Calculated properties

compound	symmetry	theory	remark	enthalpy of formation [eV per atom]	expt.
HgZn₄Se₃Te₂	Imm2, #44	vdW-DF-cx	doubtful: it includes the strain energy of another functional's geometry	-0.43	-
Cs₂SnZn₂Te₄	C2/m, #12	r2SCAN+SOC	-	-0.77	-
CaMnBr₅Cl	P1, #1	LDA	doubtful: it includes the strain energy of another functional's geometry	-1.53	-
VZr2S6	P-31m	r2SCAN+D3(BJ)	-	-1.55	-
Al4B2As3Sb3	P3m1	r2SCAN+SOC	-	0.08	-
MgZn₃S₄	P4̄3m, #215	r2SCAN	-	-1.15	-
KGaAsH	P3m1, #156	PBEsol	-	-0.39	-
SnGe₄	C2/m, #12	HSE06	-	0.04	-
BaZrN₂	I4̄2d, #122	PBEsol	-	-1.34	-
Ba₃Zn₂Sb₄	C2/m, #12	PET-OMat-S (machine-learned potential)	-	-0.74	-
Sc₂S₂O₆ClF	Pm, #6	SevenNet-0 (machine-learned potential)	-	-2.23	-
NaAgSeTe2	C2/c	PET-OMat-S (machine-learned potential)	-	-0.28	-
PbB2ZrS3O3	P1	N12	doubtful: it includes the strain energy of another functional's geometry	-1.61	-
YSc₂Ga₂N₅	I4/mmm, #139	optB86b-vdW	doubtful: it includes the strain energy of another functional's geometry	-1.20	-
CGe13	I-4m2	PBEsol	-	0.19	-
MgLa₂SiO₆	R3̄, #148	r2SCAN	-	-3.44	-
Sn₂TiSe₆	C2/m, #12	r2SCAN+rVV10	doubtful: it includes the strain energy of another functional's geometry	-0.68	-
LaSc₂Mg₃	P4/mmm, #123	r2SCAN+SOC	doubtful: it includes the strain energy of another functional's geometry	-0.06	-
Ir₄Bi₃SbP₄	P1, #1	PET-OMat-S (machine-learned potential)	-	-0.41	-
IrPt₄	I4/m, #87	LDA	-	0.05	-
TaNb₅AsSb₅	Imm2, #44	HSE06	doubtful: it includes the strain energy of another functional's geometry	-0.33	-
GaPO₄	I4̄, #82	LDA	-	-2.44	GaPO4 (trigonal, P3121): formation enthalpy -1413 kJ/mol
GaBAsSb	Pmm2	PBEsol	-	0.18	-
RbMg₄As₃	P4/mmm, #123	HSE06	doubtful: it includes the strain energy of another functional's geometry	-0.77	-